DFT results

## amorphous Si3N4 with 4.3 F and 4.3 NH per nm², MoCl5 adsorbed, 1.16 nm² cell
r²SCAN+rVV10 results
remark: not checked against measurements; one patch of a glass that a learned potential made; the slab has a lower form
energy change on adsorption of the intact molecule (negative if bound): -0.99 eV

## clean Cu(111), tetrakis(dimethylamido)hafnium adsorbed on a full inhibitor layer of 2,2,6,6-tetramethyl-3,5-heptanedione (enol) (bound by Hthd → C11H19O2* + ½ H2; 1.3 per nm²), 1.48 nm² supercell, gas pressure 10 Pa
transition-state theory on optB88-vdW//r²SCAN+rVV10 results
remark: not checked against measurements; the inhibitors move aside, over an unknown barrier; with estimated vibrations
log10(equilibrium coverage) of the molecularly adsorbed species at 250 °C, as a fraction of sites and with reactions neglected: -3.6

## V_O defect in amorphous In-Zn oxide, In/Zn = 5/1, 174-atom model no. 1, E$_{F}$ = E$_{CBM}$, chemical potential from ½O$_{2}$
r²SCAN results
remark: a learned potential made the glass; not checked against measurements
sum of the lowest formation energy and the long-range migration barrier, charge +2: 2.27 eV

## cod adsorbed on Si-terminated IrSi(011) (axes b < a < c), cod: 1,5-cyclooctadiene
r²SCAN+rVV10//rev-vdW-DF2 results
remark: the same calculation in rev-vdW-DF2 missed its lab check on binding energies
harmonic Gibbs free energy of adsorption at 10 Pa and 200 °C: -0.83 eV
harmonic Gibbs free energy of adsorption at 10 Pa and 300 °C: -0.51 eV
harmonic Gibbs free energy of adsorption at 10 Pa and 400 °C: -0.19 eV